1. TaN (tantalum mononitride) [P-6m2], Cu diffusion via vacancies, substitutional on the N site, paired with V_N: RPBE on r2SCAN geometries (remark: not checked against measurements; may not be converged with the cell's size) binding energy of the solute–vacancy pair (positive values mean binding) 0.83 eV
2. 4H-carborundum, O_C-O_C, 4H polytype, charge 0, C1 symmetry, atom: the defect's O with the shorter distance to its nearest Si, with 2 Si as neighbours: r2SCAN meta-GGA on-site IFC along the stiffest principal axis (rest of the lattice fixed) 39.1 eV/Å², self-force constant along the middle principal axis with the rest of the lattice frozen 13.5 eV/Å², on-site force constant along the softest direction (all other atoms fixed) 5.42 eV/Å²
3. a-InGaZnO (In:Ga:Zn = 2:2:1), O atom (bonded to 1 In and 2 Ga at 1.83 to 2.17 Å), quenched sample no. 8, free of defects: HSE06 on r2SCAN geometries (remark: such values missed their lab check; a learned potential made the glass) C_Q (e²qQ/h) of ¹⁷O 5.48 MHz
4. gas-phase reaction ZnMe(NiPr2) → ZnHMe + iPrN=CMe2: PBE0-D3(BJ) (remark: not checked against measurements) molar enthalpy of reaction, Δ_rH_m, at 298 K 97.3 kJ mol⁻¹, entropy change of the reaction at 298 K and 1 bar 161 J/(mol K)
5. cubic diamond (carbon), point defect As_i, defect density 1e20 cm-3, +1 charge state, 2 unpaired spins, electron-phonon scattering not included: PBEsol (partly with r2SCAN force constants) + T-matrix and Boltzmann transport (remark: the same calculation in r2SCAN missed its lab check on dopants that give free carriers; leaves out scattering by the defect's spin or reorientation; from a small supercell, whose images affect the defect strongly) mode-averaged phonon-defect scattering rate at ν = 4 THz 6.2 ns⁻¹, mode-averaged phonon-defect scattering rate at ν = 6 THz 340 ns⁻¹, mode-averaged phonon-defect scattering rate at ν = 8 THz 580 ns⁻¹, mode-averaged phonon-defect scattering rate at ν = 12 THz 200 ns⁻¹, mode-averaged phonon-defect scattering rate at ν = 16 THz 190 ns⁻¹, mode-averaged phonon-defect scattering rate at ν = 24 THz 140 ns⁻¹
6. gas-phase dissociative ionization e⁻ + TeH(SiMe3) → TeH + SiMe3⁺ + 2 e⁻: r2SCAN-D4//ωB97X-D3(BJ) (remark: not checked against measurements) thermodynamic threshold (T = 0 K) 9.08 eV
7. ordered Hf0.5Zr0.5O2 [Pc], point defect Va_O, polar orthorhombic phase, Hf and Zr in alternate (001) planes, charge -1, spin 1/2, on the O site with 2 Hf and 2 Zr at a mean 2.19 Å, about C1 symmetry, nucleus: Hf with 6 O at 2.05 to 2.21 Å, 3.26 Å from the atom with the most spin: r2SCAN on HSE06 geometries (remark: hardly checked against measurements for such a metal; the isotropic part lacks core polarization) A_iso(¹⁷⁷Hf) -14.4 MHz, b(¹⁷⁷Hf) in A∥ = a + 2b 3.64 MHz
8. gaseous ReHCl4: ωB97M-V//ωB97X-D3(BJ) (remark: the singlet is spin-contaminated, so the true gap may be twice this; strong spin-orbit coupling is left out) E_S − E_T 31.5 kJ mol⁻¹
9. HCl on the silanol-free α-quartz SiO2(0001) surface terminated by Si–O–Si bridges, molecular adsorption, coverage 0.70 nm⁻²: r2SCAN+rVV10 (remark: not checked against measurements) adsorption energy, negative when adsorption is favourable -0.21 eV
10. CH3CH2CH3* dissociation to CH3CH2CH2* + H* at the (321) surface of molybdenum: rev-vdW-DF2 breaking C-H bond distance at the TS 1.38 Å, transition-state imaginary-mode wavenumber with immobile slab atoms, sign dropped 794 cm-1, q_Bader(ads) at the TS -0.28 e, ZPE correction to the forward barrier -0.16 eV
11. gas-phase ion-pair formation e⁻ + Mo(MeCp)(CO)(NO) → Mo(MeCp)(NO)⁻ + CO⁺ + e⁻: PBE0-D3(BJ)//ωB97X-D3(BJ) (remark: not checked against measurements; the double hybrid and the other functionals disagree) thermodynamic threshold (T = 0 K) 14.94 eV
12. reactant complex of the gas-phase reaction HfCpCl3 + Si(NH2)4 → Hf(NH2)CpCl2 + SiCl(NH2)3, singlet; second reactant: a molecular model of an amino group; surface modeled: silicon nitride: PBE0-D3(BJ)//ωB97X-D3(BJ) (remark: not checked against measurements) enthalpy at 298 K with respect to the infinitely separated reactants -123.0 kJ mol⁻¹
13. ZrO2 (polar orthorhombic, Pca2_1) co-doped with La on 6.25% and Si on 3.12% of cation sites, with charge-compensating vacancies on 1.56% of the O sublattice, no applied stress, one quasirandom Zr29La2SiO63 supercell, lowest-energy route found for polarity inversion of 32 f.u., path unconstrained: r2SCAN+rVV10 saddle-point volume per cation site 34.52 Å³, calculated E_gap (at the transition state) 4.04 eV
14. dissociation of ZnHF into ZnH and F in the gas phase: CCSD(T)//ωB97X-D3(BJ) (remark: not checked against measurements) dissociation energy at 0 K 5.59 eV
15. periclase (magnesia), H_i-N_O, defect charge of 0: r2SCAN meta-GGA (remark: such values missed their lab check, which had only other elements; the frozen core may make Mg's shifts 10 to 20% too large) mean initial-state Mg 2p binding energy shift of 3 atoms at 2.0 Å from the defect centre, relative to the pristine crystal 0.07 eV, mean initial-state Mg 2p binding energy shift of 3 atoms at 2.4 Å from the defect centre, relative to the pristine crystal -0.14 eV, initial-state Mg 2p core-level binding energy shift relative to the pristine crystal for an atom 3.1 Å from the defect center 0.00 eV
16. pristine ruthenium (0001) substrate, surface Ru atom (bonded to 9 Ru, and to F of the adsorbate; level with the adsorbate-free surface's top heavy atom; one of 4 alike) beside intact adsorbed MoF6, adsorbate coverage of 0.99 per nm²: r2SCAN+rVV10 (remark: at best metastable, as a reacted form is lower) shortest Ru–Ru bond length 2.58 Å, largest bond length d(Ru–Ru) 2.73 Å, bond length between surface Ru and adsorbate F 2.19 Å
17. gaseous Mo(HCOO)(OH)Cl2: ωB97X-D3(BJ) dipole moment 4.22 D
18. bare W(110), Hf(NO3)4 adsorbed on a full inhibitor layer of bis(dimethylamino)dimethylsilane (bound by SiMe2(NMe2)2 → SiC4H12N* + C2H6N*; 1.3 per nm²), 1.48 nm² cell, gas at 10 Pa: transition-state theory on r2SCAN+rVV10 (remark: not checked against measurements; the adsorbed precursor is ionized, so this holds only at about one per cell; with estimated vibrations) log10(θ) at adsorption-desorption equilibrium for the intact molecule, 250 °C, reactions ignored -5.4
19. surface reaction SiClOC(CH3)(CHC(CH3)(O))(ads) → acac(ads) + SiCl(ads) on IrSi(011) with Si termination (lattice parameters b < a < c), acac: acetylacetonate: rev-vdW-DF2 breaking O-Si bond distance at the TS 2.30 Å, transition-state imaginary-mode wavenumber with immobile slab atoms, sign dropped 68 cm-1, q_Bader(ads) at the TS -0.18 e, ZPE correction to the forward barrier -0.07 eV
20. BCl3* dissociation to BCl2* + Cl* at the (111) surface of nickel: rev-vdW-DF2 (remark: not checked against measurements) reaction energy for separately adsorbed reactants and products -0.71 eV
21. unsupported 6-cation-layer slab model of the rutile (P42/mnm) TiO2 (100) surface, 2×2 supercell, 2 × (O adsorbed as peroxide) per 54 Å² cell on each surface: one-shot HSE06 on r2SCAN+rVV10 orbitals and geometries (remark: not checked against measurements; the k-mesh can miss a band edge) mean IE of the two faces 8.51 eV
22. gaseous AuI, name: gold monoiodide: ωB97M-V without VV10//ωB97X-D3(BJ) (remark: not checked against measurements) isotropic static electronic polarizability 10.1 Å³
23. gaseous InCl3(OMe2): PBE0-D3(BJ) shortest In–Cl bond distance between the central atom and a ligand 2.318 Å, maximum In-Cl distance between the central atom and its ligands 2.329 Å, In-O internuclear separation (center-ligand) 2.258 Å, intrinsic atomic orbital charge on the central In 1.00 e, Bader charge of the central In atom 1.70 e
24. aqueous cleavage of the Si-O bond of Si(OH)3-OAl(OH)3⁻ (a cluster model of a silicate of Al) by water (helped by H3PO4), 3 additional explicit H₂O, etchant at 1 mol L⁻¹, associative reaction path: LC-ωPBE-D3(BJ)/SMD//B3LYP-D4 (remark: this method missed its lab check; the change with temperature is unreliable; the metal has fewer neighbors than in many solids, so may react far more easily than its film; the metal may hold too few waters; forms with a further bridge, which can be much lower, were left out) log10 of the per-bond transition state theory rate in s⁻¹ at 80 °C in 1 M etchant 0.6, log10 of the per-bond transition state theory rate in s⁻¹ at 160 °C in 1 M etchant 0.7